Simulation summary

1. rs-ZnO with 4.17% Hf and 4.17% charge-compensating vacancies on the cation sites, cell and ions relaxed to zero stress, single Zn44Hf2O48 SQS cell: r2SCAN+rVV10 mean net Bader charge of Hf 2.66 e, mean net Bader charge of Zn 1.34 e, mean net Bader charge of O -1.34 e
2. polar orthorhombic (Pca21) Hf0.5Zr0.5O2 with Y on 12.5% of the cation sites and compensating vacancies on 3.12% of the O sites, (111) film at +2% biaxial strain, one quasi-random Hf14Zr14Y4O62 cell: r2SCAN+rVV10 (remark: the polar phase is strongly distorted) mean net Bader charge of Hf 2.73 e